DFT results

In3Al2AsSb4 (space group R3m), +2% biaxial strain in the (10-10) plane by vdW-DF2 => atomic volume 36.2 A^3/atom
Al2 Cd3 La1 (space group P6/mmm, No. 191) by LDA => atomic volume 21.2 A^3/atom
Ba1 In2 Te4 (space group Cccm, No. 66) by PET-OMAD-S (machine-learned potential) => atomic volume 36.7 A^3/atom
Co2 Pt1 Ti1 (space group Cmmm, No. 65) by PBEsol => atomic volume 12.4 A^3/atom
ZrMnFeP2 (space group F222) by HSE06 => atomic volume 12.6 A^3/atom
Mg1 Ni1 Pd2 (space group P4/mmm, No. 123) by rVV10 => atomic volume 14.6 A^3/atom
O3 Sn1 Zn1 (space group Amm2, No. 38) by revTPSS => atomic volume 16.9 A^3/atom
Fe1 Ni1 Zr4 (space group I422, No. 97) by MACE-MPA-0 (machine-learned potential) => atomic volume 18.6 A^3/atom